Simulation summary

isolated neutral Ni–Re diatomic system, energy: CM frame, scattering: classical, potential: repulsive part, state: lowest found
functional: scalar-relativistic r²SCAN
remark: not checked against measurements
σm at 100 eV: 4.03 Å²
σm at 300 eV: 2.67 Å²
σm at 1000 eV: 1.57 Å²
σm at 3000 eV: 0.887 Å²

the reaction Mo(N(CH3)2)4(g) → Mo(s) + 4 CH3NCH2(g) + 2 H2(g)
functional: RPBE//rev-vdW-DF2
remark: this method missed its lab check, putting depositions too far uphill
electronic energy of reaction: 2.34 eV
Gibbs free energy change at 200 °C for gaseous reactants and products each at 1 bar: -1.84 eV
Gibbs free energy change at 300 °C for gaseous reactants and products each at 1 bar: -2.57 eV
Gibbs free energy change at 400 °C for gaseous reactants and products each at 1 bar: -3.31 eV

amorphous InGaZnO_x (In/Ga/Zn molar ratio 3/1/1), In atom (bonded to 6 O; to 5 O without the defect; 2.65 Å from the defect) at interstitial H (charge -1; as a hydroxyl; nearest metals Zn at 2.5 Å, Ga at 2.5 Å, Zn at 2.5 Å, In at 2.6 Å and In at 2.8 Å)
functional: HSE06 on r²SCAN geometries
remark: such values missed their lab check, which had only other elements; a learned potential made the glass; it may ionize in a larger cell; metals trap two of the electrons, and in HSE06 such forms are almost never as stable as charge +1; includes a lasting rearrangement of the glass; the sign means little, as η is near 1
¹¹⁵In C_Q: -199 MHz

amorphous InGaZnO4 (cooled at 3 K/ps), O atom (neighbours Ga at 1.88 Å (which has 5 O), Zn at 1.96 Å (4 O), Zn at 2.02 Å (4 O), In at 2.23 Å (6 O)), defect-free, quenched sample 1, 1 eV broadening, energy scale calibrated to ZnO's measured peak
functional: r²SCAN with half a core hole
remark: not checked against measurements; a learned potential made the glass
peak absorption cross section at the oxygen K edge (1st peak out of 3): 1.19 Mb
O K-edge XAS intensity at the top of peak 2 of 3 (as a cross section): 1.16 Mb
σ_abs at the 3rd of 3 O K-edge peaks: 0.46 Mb

clean Ge(100)-p(2×2) with buckled dimers, Cl atom (bonded to Hf, and to Ge of the surface) of intact adsorbed HfCl4, areal coverage of 0.78 per square nanometer
functional: r²SCAN ΔSCF on r²SCAN+rVV10 geometries
remark: not checked against measurements
Cl 2p3/2 core-electron binding energy shift (ΔCEBE) relative to Cl bound to Hf in an isolated HfCl4 molecule: -2.04 eV
Cl 2p3/2 initial-state shift vs. Hf-bound Cl in HfCl4(g): 0.19 eV
core-hole screening part of the Cl 2p3/2 CLS relative to Cl bonded to Hf in an isolated HfCl4 molecule: -2.23 eV

gas-phase reaction SiF4 → SiF3 + F
functional: a collision-limit estimate on ωB97M(2)//PBE0-D3(BJ) with Lindemann falloff
remark: not checked against measurements
log10 of an upper bound on the rate constant in s⁻¹ at 300 °C, in 100 Pa of N2: -44.1

amorphous HfO2 film on amorphous In3GaZn2O8, Hf atom (bonded to 7 O at 2.05 to 2.37 Å; 1.4 Å into the amorphous HfO2 from the interface) in a stack
functional: HSE06
remark: one small model of the interface
IAO-derived net atomic charge q(Hf) in the ground state: 1.57 e

isolated slab with 6 metal-atom layers built from bulk ferroelectric Pca21 Hf0.5Zr0.5O2 in the (100) orientation, polar axis c, Hf and Zr in alternate planes, 1×2 cell, bare, doped with 1 Ge for Hf per 51 Å² cell, dopants in the second cation layer at the face with the lower vacuum level before doping
functional: r²SCAN+rVV10
remark: not checked against measurements
average ECN of Ge: 4.0
average Ge bond length: 1.785 angstrom
average Bader charge on the germanium atoms: 2.46 e
mean bond-vector change far from the dopant atoms: 0.05 angstrom

pristine W(110) compared with an amorphous Si3N4 surface carrying 4.3 NH2 and 4.3 NH groups per nm², initial uptake of tetrakis(dimethylamido)hafnium after the inhibitor benzaldehyde (100 Pa; a full layer wherever it stays), precursor supplied at 10 Pa
functional: transition-state theory on optB88-vdW//r²SCAN+rVV10 (no better than guessing on published processes)
remark: r2SCAN+rVV10 missed its lab check on sticking probabilities; first steps on ideal surfaces, not a film's selectivity; one patch of a glass that a learned potential made; the slab has a lower form; this approach missed its lab check on selectivity; uptake on W(110) may be too high
log10 of the relative uptake rate on W(110) versus Si3N4 at 150 °C: -4.5
log10 of the relative uptake rate on W(110) versus Si3N4 at 250 °C: -4.0
log10 of the relative uptake rate on W(110) versus Si3N4 at 350 °C: -3.4

intermetallic SrMg (Pm-3m, #221), relaxed using the r2SCAN functional
functional: LAK
mean Fermi velocity vF: 6.75 ×10⁵ m/s

4H-SiC (P63mc) with As on 0.781% of the Si sites (3.8×10²⁰ cm⁻³), periodic array of neutral dopants, site beside 4 C (quasi-cubic), at the undoped r2SCAN lattice, site symmetry 3m, no spin-orbit coupling
functional: r²SCAN
remark: not checked against measurements; another form is close in energy, and other methods may prefer it
EF relative to the CB edge (undoped host, equal number of excess electrons, jellium countercharge): 0.212 eV

the reaction CH3CHCH2N(CH3)CH3* → CH3N(CH3)CH2CHCH2* + H* on Al-terminated θ-CuAl2(001)
functional: harmonic transition-state theory on r²SCAN+rVV10//rev-vdW-DF2
remark: the same calculation in rev-vdW-DF2 missed its lab check on barriers
lg(k_fwd/s⁻¹) at 200 °C: -2.5
lg(k_fwd/s⁻¹) at 300 °C: 0.2
lg(k_fwd/s⁻¹) at 400 °C: 2.2
log10 of the reverse rate coefficient in s⁻¹ per surface site at 300 °C, for unit coverages of the reacting species: 4.0

S monovacancy in a freestanding 1T-phase PtS2 monolayer
functional: r²SCAN+rVV10 + spin-orbit coupling
remark: such values missed their lab check
double acceptor level (1-/2-) above Ev: 2.73 eV
double acceptor level (1-/2-) below Ec: -0.72 eV
(-1/-2) charge transition level relative to the vacuum level: -3.87 eV

the gas-phase dissociative ionization e⁻ + Ga(acac)3 → Ga(acac)2 + acac⁺ (rearranged) + 2 e⁻, acac: acetylacetonato
functional: r²SCAN-D4//ωB97X-D3(BJ)
remark: not checked against measurements
0 K thermochemical limit for the reaction: 12.45 eV

SF6/chlorinated rutile-TiO2(110) (Cl_t 2.6 nm⁻², Cl_br 2.6 nm⁻²), coverage 0.87 × 10¹⁴ cm⁻², molecular state
functional: HSE06-D3//r²SCAN+rVV10
remark: not checked against measurements; depends on the slab's thickness
ΔE_ads (negative means binding): -0.45 eV

β-Si3N4 (P6_3/m, #176), Si-site C adjacent to H at an interstitial site, total magnetic moment 0 μB for q = -1 and 1 μB for q = -2
functional: DD-r²SCAN
remark: it has rearranged away from the named sites; one charge is never the lowest (negative U); such values missed their lab check
vertical photoionisation energy for electron release from charge state -2: 3.78 eV
vertical PL energy, valence band hole captured by the defect at q = -2: 3.17 eV

surface reaction MoO(NH2)Cl4(ads) → MoO(HCl)(NH)Cl3(ads) on Mo/N-terminated β-Mo2N(001)
functional: rev-vdW-DF2
length of the breaking N-H bond in the transition state: 2.05 angstrom
d(Cl–H) at the transition state for the incipient bond: 1.33 angstrom
rigid-slab imaginary frequency at the first-order saddle point, given as a positive number: 277 1/cm
net QTAIM charge on the adsorbate in the transition state: -2.22 e
E_ZPE(TS) − E_ZPE(IS): -0.18 eV

monoclinic ZrO2 (P21/c), vanadium (V, which isn't a vacancy) on Zr's site
functional: r²SCAN with HSE06 band edges
remark: this method missed its lab check on levels
ZPL position for hole capture by a center of charge -1: 2.76 eV
Franck-Condon shift dFC for capture of a hole by a center of charge -1: 0.84 eV
⟨ħω⟩ (h⁺ capture, initial q = -1): 68 meV
HR factor S, lower limit (h⁺ capture, charge state -1): 12.4
classical barrier height Eb for nonradiative h⁺ capture at q = -1: 1.08 eV
spectral width of the emission at T = 300 K (h⁺ capture, initial q = -1): 0.61 eV

O-site N dopant in amorphous InGaZnO (In/Ga/Zn = 1/2/1), O site with d(O–Ga) = 1.86 Å and d(O–In) = 2.06, 2.16 Å in the defect-free cell
functional: HSE06 (relaxed in HSE06)
remark: a learned potential made the glass; not checked against measurements, and a related check on crystals missed; one site in one model; may include the glass's own relaxation
donor level (1+/0) below Ec: 1.10 eV
acceptor level (0/1-) below Ec: 0.79 eV
transition level (1+/1-) above Ev: 1.81 eV
donor level (1+/0) above Ev: 1.65 eV
acceptor level (0/1-) above Ev: 1.96 eV

β-Ga2O3 (C2/m), Be on Ga's site, in its lowest form at each charge
functional: HSE06
remark: not checked against measurements
change in charged-state formation energy at EF = VBM, q = -1, hydrostatic ΔV/V = -1.5%: -124 meV
change in charged-state formation energy at EF = VBM, q = -1, hydrostatic ΔV/V = +1.5%: 114 meV
change in defect formation energy at -2% biaxial strain in the (001) plane for charge state -1, with the Fermi level at the VBM: -219 meV
change in defect formation energy at +2% biaxial strain in the (001) plane for charge state -1, with the Fermi level at the VBM: 102 meV
formation energy relative to the unstrained crystal at -1% strain under [100] uniaxial stress, charge -1, Fermi energy at the valence band edge: -11 meV
formation energy relative to the unstrained crystal at +1% strain under [100] uniaxial stress, charge -1, Fermi energy at the valence band edge: 7 meV

P42/nmc-phase Hf0.5Zr0.5O2 with 6.25% Al cation substitution, charge-compensated by vacancies on 1.56% of O sites, plus uncompensated vacancies on another 3.12% of O sites, relaxed lattice parameters and positions (zero stress), one Hf15Zr15Al2O61 SQS, no configurational averaging
functional: r²SCAN+rVV10
mean Bader charge on Al atoms: 2.58 e
mean Bader charge on Hf atoms: 2.73 e
mean Bader charge on Zr atoms: 2.54 e
mean Bader charge on O atoms: -1.38 e

amorphous InGaO_x (In/Ga = 3/1), O atom (neighbours In at 2.14 Å (which has 6 O), In at 2.20 Å (5 O), In at 2.23 Å (5 O), In at 2.31 Å (5 O)), no defects, quench #3, broadening = 1 eV, energy calibrated to expt. ZnO peak
functional: LAK with a full core hole on r²SCAN geometries
remark: not checked against measurements; a learned potential made the glass
peak absorption cross section at the oxygen K edge (1st peak out of 4): 1.19 Mb
O K-edge XAS intensity at the top of peak 2 of 4 (as a cross section): 0.73 Mb
σ_abs at the 3rd of 4 O K-edge peaks: 0.53 Mb
absolute height of the 4th of 4 oxygen K-edge XAS peaks: 0.32 Mb

SiGe oxide etching by acid hydrolysis with H3O⁺(aq) (cluster Ge(OH)3-OSiH3, Ge-O bond broken), associative pathway, 3 additional explicit waters, etchant concentration 1 mol/L
functional: r²SCAN-D4/SMD//B3LYP-D4
remark: this method missed its lab check; probably too high, as the hydronium must stay beside the bond
Gibbs energy of activation at 25 °C taken as the largest increase from the reactants or any preceding minimum: 54.1 kJ mol⁻¹
decadic logarithm of the Eyring–Polanyi rate per bond in s⁻¹ at 25 °C with etchant at 1 mol dm⁻³: 3.3

HfO2 (Pca21), Ta on Hf's site, net spin 1 μB at charge 0 and 2 μB at charge -1
functional: r²SCAN
remark: such values missed their lab check
spectral width of the emission at T = 0 K (h⁺ capture, initial q = -1): 0.51 eV

intermetallic CuAl (C2/m, #12), vacancies created by randomly removing Cu atoms, c = 6.0/100 per lattice site, or 12% relative to Cu sites only, static ions, directional average
functional: LDA + Kubo-Greenwood on PBEsol geometries
remark: not checked against measurements; over 15% unsure, as the sampled cells differ
ρ_res: 13.6 μΩ-cm
ρ_res/c (c = defect concentration): 2.3 μΩ cm per % of sites

4H-SiC (P6_3mc, #186), C-site O adjacent to C-site O, S = 1/2 defect in 4H, Q = +1, occupying two C_h sites, ~C1 symmetry
functional: HSE06
remark: this charge is never the stable one
N↑ − N↓ summed over all C atoms: 0.23 electrons
N↑ − N↓ summed over all O atoms: 0.09 electrons
N↑ − N↓ summed over all Si atoms: 0.69 electrons

the transition state of the gas-phase reaction HCl + Si(OCH3)(OSiH3)3 → CH3OH + SiCl(OSiH3)3, singlet path; second reactant: a molecular model of a methoxy group; surface modeled: silica
functional: ωB97X-D3(BJ)
incipient Si–Cl bond distance: 2.35 angstrom
MBO(Si···Cl) for the bond being formed: 0.71

hydrogenated amorphous silicon carbonitride (SiCN:H) with 39% H (modelled as Si36N22C28H54), reaction Si-H + HF → Si-F + H2 of one molecule with one Si-H bond, at one 1.5 Å bond picked for a low transition state, with the attacked Si bonded to 1 H, 2 N and 1 C, and the leaving H to 1 Si, in the product
functional: r²SCAN+rVV10
remark: the glass is a bond-switching model
r(Si_attacked–F_molecule): 1.63 angstrom

gas-phase reaction cyclo[C(CH2CH3)(SiI3)CHCHCHCH] → cyclo[C(CH2CH3)(SiI2)CHCHCHCH] + I
functional: a collision-limit estimate on r²SCAN-D4//PBE0-D3(BJ) with Lindemann falloff
remark: not checked against measurements
log10 of an upper bound on the rate constant in s⁻¹ at 300 °C, in 100 Pa of N2: -7.1

electron-induced ion-pair dissociation of gaseous RhH(CO)4 into CO⁺ and RhH(CO)3⁻
functional: ωB97M-V//ωB97X-D3(BJ)
remark: not checked against measurements
0 K thermochemical limit for the reaction: 13.88 eV

molybdenum silicide MoSi2 (I4/mmm, #139), free-standing [100] nanowire (d = 1.06 nm), wire stoichiometry Mo7Si14, 21 atoms in the 1D unit cell
functional: PBEsol on rescaled r²SCAN geometries
remark: not checked against measurements
formation energy per atom relative to the parent bulk crystal at 0 K: 0.846 eV per atom
surface excess energy based on nominal area at 0 K: 2.69 J/m²

(2×1)-reconstructed Si(100) carrying one H on every dimer atom and 5.1 adsorbed HF/nm², removal of one surface atom as SiF3(g), A = 1.18 nm² per surface cell
functional: HSE06//r²SCAN+rVV10
remark: not checked against measurements; a rebuilt layer, which a real surface needn't reach; an upper bound
energy cost of removal at the easiest site found, with any ligands abstracted from the surface: 2.82 eV